DFT results

| Compound | Symmetry | Theory | Result |
|---|---|---|---|
| Ni2AuCd | P4/mmm | DFT-HSE06 | density of states within about 0.2 eV of the Fermi level 0.296 states/eV per atom; mean Fermi velocity 6.481 10⁵ m/s |
| TaRu5Si4 | P4/mmm | SCAN+rVV10 | density of states within about 0.2 eV of the Fermi level 0.333 states/eV per atom |